Calculated properties

Ta$_{4}$Rb$_{3}$KO$_{12}$ (Cm) by SevenNet-l3i5 (machine-learned potential) => transverse sound velocity v$_{t}$ of the polycrystalline aggregate 2.103 km/s, θ$_{D}$ from elastic constants 272.4 K
Bi$_{3}$Y$_{4}$Sb (Pm-3m), neutral antimony antisite on the bismuth site (Sb$_{Bi}$), 32-atom cell by HSE03 => computed energy gap between occupied and unoccupied states 0.000 eV
B2 AlPd, (110) face, 8.7 Å film by RPBE => E$_{vac}$ − E$_{F}$ 4.7 eV
Ru, (0001) face, 8.6 Å film by LDA => DOS within ~0.2 eV of E$_{F}$ 1.265 states/eV per atom